Computed values

formula & method & result \\
\hline
TiN(100) grown on AgGaS$_{2}$(101) & r²SCAN+rVV10 & shortest interatomic distance across the interface 1.99 Å; dipole-induced potential shift at the interface -1.95 eV \\
TiC(100) grown on LaCuOS(001) & r²SCAN+rVV10 & shortest interatomic distance across the interface 1.92 Å \\
TaN(10$\bar{1}$1) [P$\bar{6}$m2] grown on CdSiAs$_{2}$(110) & r²SCAN+rVV10 & shortest interatomic distance across the interface 2.52 Å; dipole-induced potential shift at the interface -0.442 eV \\
P63/mmc Hf3Al3C5(0001) on P63mc CdS(10-10) & r²SCAN+rVV10 & shortest interatomic distance across the interface 2.30 Å; dipole-induced potential shift at the interface -1.18 eV \\
Ir$_{2}$Si(010) grown on InGaSb$_{2}$(100) [zincblende (110)] & r²SCAN+rVV10 & shortest interatomic distance across the interface 2.43 Å; dipole-induced potential shift at the interface 1.06 eV \\
Fm-3m Ag(111) on P-3m1 BaMg2Bi2(0001) & r²SCAN+rVV10 & shortest interatomic distance across the interface 2.80 Å; dipole-induced potential shift at the interface 1.24 eV \\
RhTe(10$\bar{1}$1) grown on MgF$_{2}$(110) & r²SCAN+rVV10 & shortest interatomic distance across the interface 2.40 Å; dipole-induced potential shift at the interface -0.449 eV \\
ZrTe$_{3}$(10$\bar{1}$) grown on CaF$_{2}$(110) & r²SCAN+rVV10 & shortest interatomic distance across the interface 3.01 Å; dipole-induced potential shift at the interface 0.380 eV \\
PtSi(011) grown on tetragonal GeO$_{2}$(100) & r²SCAN+rVV10 & shortest interatomic distance across the interface 1.66 Å; dipole-induced potential shift at the interface -1.15 eV \\
Pb(111) grown on RbSmO$_{2}$(0001) & r²SCAN+rVV10 & shortest interatomic distance across the interface 3.99 Å; dipole-induced potential shift at the interface 2.01 eV \\
RuAl(110) grown on AlAsO$_{4}$(01$\bar{1}$2) & r²SCAN+rVV10 & shortest interatomic distance across the interface 1.92 Å; dipole-induced potential shift at the interface -1.22 eV \\
Mo$_{3}$Si(110) grown on NbFeSb(110) & r²SCAN+rVV10 & shortest interatomic distance across the interface 2.36 Å; dipole-induced potential shift at the interface 0.117 eV \\
Ni$_{3}$P(100) grown on BiOCl(001) & r²SCAN+rVV10 & shortest interatomic distance across the interface 2.19 Å; dipole-induced potential shift at the interface 0.186 eV \\
TiN(100) grown on PtGeSe(010) & r²SCAN+rVV10 & shortest interatomic distance across the interface 2.65 Å; dipole-induced potential shift at the interface -2.44 eV \\
Y$_{2}$C(0001) grown on RhF$_{3}$(0001) & r²SCAN+rVV10 & shortest interatomic distance across the interface 2.15 Å; dipole-induced potential shift at the interface -2.77 eV \\
Pnma PtSi(011) on Ia-3 Y2O3(110) & r²SCAN+rVV10 & shortest interatomic distance across the interface 1.68 Å; dipole-induced potential shift at the interface 3.00 eV \\
Zr$_{2}$Se(110) grown on BeTe(110) & r²SCAN+rVV10 & shortest interatomic distance across the interface 2.58 Å; dipole-induced potential shift at the interface -0.481 eV \\
WC(11$\bar{2}$0) grown on As$_{2}$O$_{5}$(110), lattice match 4 & r²SCAN+rVV10 & shortest interatomic distance across the interface 1.87 Å; dipole-induced potential shift at the interface -1.07 eV \\
Rb$_{2}$Se(111) grown on Al$_{6}$Ge$_{5}$(10$\bar{1}$1) & r²SCAN+rVV10 & shortest interatomic distance across the interface 2.45 Å; dipole-induced potential shift at the interface -3.35 eV \\
MnGa(001) grown on RuAl(100) & r²SCAN+rVV10 & shortest interatomic distance across the interface 2.44 Å \\
Au(111) grown on Sm$_{2}$O$_{2}$Te(103) & r²SCAN+rVV10 & shortest interatomic distance across the interface 2.37 Å; dipole-induced potential shift at the interface 1.43 eV \\
Fm-3m TbN(100) on I-4 Cu2ZnSnS4(001) & r²SCAN+rVV10 & shortest interatomic distance across the interface 1.98 Å \\
Ta(100) grown on YF$_{3}$(010), lattice match 2 & r²SCAN+rVV10 & shortest interatomic distance across the interface 2.17 Å; dipole-induced potential shift at the interface 0.983 eV \\
P6222 NbSi2(10-10) on R3m Ga3PO7(11-20) & r²SCAN+rVV10 & shortest interatomic distance across the interface 1.75 Å \\
tetragonal MoO$_{2}$(001) grown on InSe(0001) [P$\bar{6}$m2] & r²SCAN+rVV10 & shortest interatomic distance across the interface 2.72 Å; dipole-induced potential shift at the interface -0.257 eV \\
Au(111) grown on Ca$_{2}$ZnN$_{2}$(001) & r²SCAN+rVV10 & shortest interatomic distance across the interface 3.06 Å; dipole-induced potential shift at the interface 2.97 eV \\
B$_{2}$O$_{3}$(01$\bar{1}$1) grown on cubic C(111) & r²SCAN+rVV10 & shortest interatomic distance across the interface 1.41 Å \\
InBi(001) grown on Ca$_{3}$PN(100) & r²SCAN+rVV10 & shortest interatomic distance across the interface 2.22 Å; dipole-induced potential shift at the interface 1.78 eV \\
KAuO$_{2}$(010) grown on MgO(100) & r²SCAN+rVV10 & shortest interatomic distance across the interface 2.18 Å \\
Rh(100) grown on Sr$_{3}$BiN(100), lattice match 2 & r²SCAN+rVV10 & shortest interatomic distance across the interface 2.08 Å; dipole-induced potential shift at the interface 3.41 eV \\
ScPt$_{3}$(100) grown on BeO(10$\bar{1}$0) & r²SCAN+rVV10 & shortest interatomic distance across the interface 2.15 Å; dipole-induced potential shift at the interface 0.620 eV \\
Sr$_{2}$Nb$_{5}$O$_{9}$(001) grown on Si(100) & r²SCAN+rVV10 & shortest interatomic distance across the interface 3.20 Å; dipole-induced potential shift at the interface -3.43 eV \\